First-principles data

Pt2TeSeS2 in P3m1, 1 + 1 superlattice by r²SCAN+D3(BJ) -> ΔE_f -0.4 eV per atom
Ru2P2SeS in Pc, 2 + 2 superlattice by mBJ -> conduction-band effective mass 1.25 m0
BaSrMg6Ag4 in Pmmm, 1 + 1 superlattice by LAK -> DOS within ~0.4 eV of E_F 0.524 states/eV per atom
LiNbO3-type ZnGeO3 in R3c by mTASK -> calculated band gap 3.2 eV
Ti4GaCuZn6 in P2/c, 2 + 2 superlattice by PET-OMat-S (machine-learned potential) -> ΔE_f -0.2 eV per atom
NbCoSi in F-43m by DFT-LDA -> longitudinal sound velocity v_l (polycrystalline) 7.332 km/s, polycrystalline shear wave velocity 4.113 km/s, Debye temperature (elastic) 563.9 K
Y2ZnAl in P4/mmm by r²SCAN -> ΔE_f -0.4 eV per atom
Cs2PdBiSb in Amm2, 1 + 1 superlattice by r²SCAN (remark: doubtful) -> direction-averaged hole mass m_h (harmonic mean) 1.253 m0
Y6Ga2CN in P4/mmm, 1 + 1 superlattice by PET-MAD-S 1.6 (machine-learned potential) -> B_0 95 GPa
Pt3Au in Pm-3m by r²SCAN -> volume per atom 16 Å^3/atom
Fe4CoIr7 in Cmmm by MACE-MPA-0 (machine-learned potential) (remark: not the ground state) -> volume per atom 13 Å^3/atom
MgHfZrIn in Pmmm, 2 + 2 superlattice by PET-OMAD-S (machine-learned potential) -> B_0 82 GPa
NaLiTi2S4 in P21/m, 2 + 2 superlattice by r²SCAN -> DOS within ~0.4 eV of E_F 0.491 states/eV per atom
VPt4 in I4/m by MS2 (remark: doubtful: it includes the strain energy of another functional's geometry) -> ΔE_f -0.4 eV per atom
VCrB2 in C2/m, 4 + 4 superlattice by GGA-PBEsol -> volume per atom 8 Å^3/atom
Y4AlGaSn4 in Pmmn, 2 + 2 superlattice by HSE (remark: doubtful: it includes the strain energy of another functional's geometry) -> ΔE_f -0.7 eV per atom
ScNiGa in Imma by HSE -> DOS within ~0.4 eV of E_F 0.449 states/eV per atom
InHS in P-1 by r²SCAN+D3(BJ) -> ΔE_f -0.5 eV per atom
Hf6PtPd in Pm-3 by PET-OMat-S (machine-learned potential) -> B_0 126 GPa
Fe2CoPdNi4 in P4/mmm, 1 + 1 superlattice by AM05 -> DOS within ~0.4 eV of E_F 0.858 states/eV per atom, spin polarization near the Fermi level -56.12 %, maximum spin magnetic moment on a single atom 2.787 μB
Zr2Ti2TeSSe6 in Pm, 2 + 2 superlattice by r²SCAN+D3(BJ) -> ΔE_f -1.4 eV per atom
CePtSi in I41md by TM -> ΔE_f -1.1 eV per atom
CrMnAsP in P21, 2 + 2 superlattice by HSE12 -> calculated band gap 0.0 eV
Po3P2 in R-3m by r²SCAN+D3(BJ) -> volume per atom 27 Å^3/atom
Zr4Ta2BiSb in P4/mmm, 1 + 1 superlattice by r²SCAN -> DOS within ~0.4 eV of E_F 0.623 states/eV per atom
YErPd2As2P2 in P4mm, 1 + 1 superlattice by HSE (remark: doubtful) -> DOS within ~0.4 eV of E_F 0.517 states/eV per atom, spin polarization near the Fermi level 6.68 %
CaLaCu2Ge4 in Amm2 by HSE -> ΔE_f -0.5 eV per atom
BaCuAs in P63/mmc by r²SCAN -> ΔE_f -0.9 eV per atom
BaSr2CaIr4 in Pm, 1 + 1 superlattice by r²SCAN -> ΔE_f -0.3 eV per atom
NbMoCN in P-3m1, 2 + 2 superlattice by vdW-DF -> volume per atom 11 Å^3/atom
LiLaCu2P2 in P-3m1 by PET-MAD-S 1.6 (machine-learned potential) -> shear modulus (VRH average) 45.88 GPa, polycrystalline Young's modulus (Hill) 117.1 GPa, elastic modulus C11 181.1 GPa, elastic modulus C12 46.11 GPa, elastic modulus C13 47.33 GPa, elastic modulus C33 144.5 GPa
Pt4CuAuIn2 in P4/nmm, 2 + 2 superlattice by r²SCAN -> ΔE_f -0.4 eV per atom